Al2Ga2P3Sb in Cmm2, orthorhombic / HSE / density 3.776 g cm⁻³ / average nearest-neighbor distance ⟨d_NN⟩ 2.422 Å / unit cell dimension a 7.976 Å / length of lattice vector b 7.984 Å / c lattice constant 5.637 Å / mean separation ⟨d⟩ between phosphorus and its 4 closest neighbors 2.404 Å
CdTlF6 in R-3 / r²SCAN / density 5.350 g cm⁻³ / average nearest-neighbor distance ⟨d_NN⟩ 2.130 Å
WAsO4 in Amm2 / r²SCAN / density 5.704 g cm⁻³ / length of lattice vector b 5.349 Å / c lattice constant 5.407 Å / ⟨d_NN⟩ (As site, 6-fold coordination) 2.807 Å
Zn3Ni2CoZr3 in P-62m, hexagonal / r²SCAN / density 7.740 g cm⁻³ / average nearest-neighbor distance ⟨d_NN⟩ 2.566 Å / unit cell dimension a 6.866 Å / c lattice constant 3.396 Å / ⟨d_NN⟩ (Zn site, 12-fold coordination) 2.821 Å
Li2CN2 in R-3m, rhombohedral / HSE / density 1.687 g cm⁻³ / average nearest-neighbor distance ⟨d_NN⟩ 1.540 Å / unit cell dimension a 3.526 Å / c lattice constant 14.79 Å / ⟨d_NN⟩ (Li site, 6-fold coordination) 2.231 Å [experiment: Li2CN2 (tetragonal, I4/mmm): density = 1.51 g/cm³]
In2RbCsO4 in I-4, tetragonal / r²SCAN / density 5.261 g cm⁻³ / average nearest-neighbor distance ⟨d_NN⟩ 2.280 Å / unit cell dimension a 6.251 Å / c lattice constant 8.272 Å / mean separation ⟨d⟩ between indium and its 4 closest neighbors 2.060 Å
Sc3O4Br in P4/mmm / r²SCAN / density 4.011 g cm⁻³ / average nearest-neighbor distance ⟨d_NN⟩ 2.209 Å / unit cell dimension a 3.678 Å / c lattice constant 8.532 Å / average distance from the Sc site to its first coordination shell 2.125 Å
Sn2CGe in P63mc / r²SCAN / density 6.072 g cm⁻³ / average nearest-neighbor distance ⟨d_NN⟩ 2.330 Å / unit cell dimension a 3.923 Å / c lattice constant 13.22 Å / average distance from the Sn site to its first coordination shell 2.315 Å
Nb2CSi in Pmn21, orthorhombic / GGA-PBEsol / density 6.737 g cm⁻³ / average nearest-neighbor distance ⟨d_NN⟩ 2.262 Å / unit cell dimension a 3.044 Å / length of lattice vector b 6.847 Å / c lattice constant 5.344 Å / average distance from the Nb site to its first coordination shell 2.352 Å
CuNiLaCa in Amm2, orthorhombic / r²SCAN / density 5.385 g cm⁻³ / average nearest-neighbor distance ⟨d_NN⟩ 2.759 Å / unit cell dimension a 4.134 Å / length of lattice vector b 4.013 Å / c lattice constant 11.20 Å / ⟨d_NN⟩ (Ni site, 9-fold coordination) 2.932 Å
Pd2AuSbSn in P3m1 / r²SCAN / density 10.89 g cm⁻³ / average nearest-neighbor distance ⟨d_NN⟩ 2.720 Å / unit cell dimension a 4.492 Å / c lattice constant 5.673 Å / ⟨d_NN⟩ (Sb site, 8-fold coordination) 2.915 Å
BSi2P in I-42d / r²SCAN / density 2.681 g cm⁻³ / average nearest-neighbor distance ⟨d_NN⟩ 2.083 Å / unit cell dimension a 4.962 Å / c lattice constant 9.856 Å / ⟨d_NN⟩ (P site, 4-fold coordination) 2.291 Å
Ga2B4N3P3 in C222, orthorhombic / r²SCAN / density 4.195 g cm⁻³ / average nearest-neighbor distance ⟨d_NN⟩ 1.777 Å / unit cell dimension a 4.436 Å / length of lattice vector b 13.65 Å / c lattice constant 4.153 Å / ⟨d_NN⟩ (Ga site, 2-fold coordination) 2.068 Å
NiPdGe2 in Pmc21, orthorhombic / r²SCAN / density 8.760 g cm⁻³ / average nearest-neighbor distance ⟨d_NN⟩ 2.396 Å / unit cell dimension a 3.505 Å / length of lattice vector b 6.069 Å / c lattice constant 5.532 Å / ⟨d_NN⟩ (Pd site, 10-fold coordination) 2.701 Å
CaSrKRbSb2 in Pmm2, orthorhombic / r²SCAN / density 3.217 g cm⁻³ / average nearest-neighbor distance ⟨d_NN⟩ 3.361 Å / mean separation ⟨d⟩ between calcium and its 4 closest neighbors 3.242 Å / mean separation ⟨d⟩ between strontium and its 4 closest neighbors 3.242 Å
Sb2Te3 in I41md, tetragonal / GGA-PBEsol / density 6.207 g cm⁻³ / average nearest-neighbor distance ⟨d_NN⟩ 2.907 Å / unit cell dimension a 7.227 Å / c lattice constant 12.84 Å / ⟨d_NN⟩ (Sb site, 4-fold coordination) 2.972 Å [experiment: Sb2Te3 (R-3m): density = 6.57 g/cm³]
SiH4 in I-43m, cubic / HSE06+D3 / density 0.758 g cm⁻³ / average nearest-neighbor distance ⟨d_NN⟩ 1.481 Å
MgTe2 in I4/mcm / r²SCAN / density 5.573 g cm⁻³ / average nearest-neighbor distance ⟨d_NN⟩ 2.914 Å / unit cell dimension a 6.662 Å / c lattice constant 7.506 Å / ⟨d_NN⟩ (Mg site, 8-fold coordination) 3.161 Å
LaIrSiO in P4/nmm / r²SCAN / density 9.424 g cm⁻³ / average nearest-neighbor distance ⟨d_NN⟩ 2.086 Å / unit cell dimension a 4.057 Å / c lattice constant 8.035 Å / average distance from the O site to its first coordination shell 1.744 Å
Zn2Pt6V3Nb in I4mm, tetragonal / r²SCAN / density 14.83 g cm⁻³ / average nearest-neighbor distance ⟨d_NN⟩ 2.699 Å / unit cell dimension a 3.891 Å / c lattice constant 22.89 Å / mean separation ⟨d⟩ between vanadium and its 12 closest neighbors 2.731 Å / mean separation ⟨d⟩ between niobium and its 12 closest neighbors 2.766 Å
CdZn2TeO6 in R3, rhombohedral / r²SCAN / density 6.688 g cm⁻³ / average nearest-neighbor distance ⟨d_NN⟩ 1.977 Å / unit cell dimension a 5.311 Å / c lattice constant 14.23 Å / ⟨d_NN⟩ (Zn site, 6-fold coordination) 2.160 Å
Mo2Ge in I4/mmm, tetragonal / r²SCAN / density 9.697 g cm⁻³ / average nearest-neighbor distance ⟨d_NN⟩ 2.691 Å / unit cell dimension a 3.219 Å / c lattice constant 8.743 Å / ⟨d_NN⟩ (Mo site, 10-fold coordination) 2.743 Å
MnIn in P6/mmm / r²SCAN / density 6.613 g cm⁻³ / average nearest-neighbor distance ⟨d_NN⟩ 2.820 Å / unit cell dimension a 5.607 Å / c lattice constant 4.697 Å / ⟨d_NN⟩ (In site, 6-fold coordination) 2.836 Å
Hg7Se5Te2 in R3m / r²SCAN / density 7.806 g cm⁻³ / average nearest-neighbor distance ⟨d_NN⟩ 2.696 Å / unit cell dimension a 4.453 Å / c lattice constant 76.33 Å / ⟨d_NN⟩ (Hg site, 4-fold coordination) 2.728 Å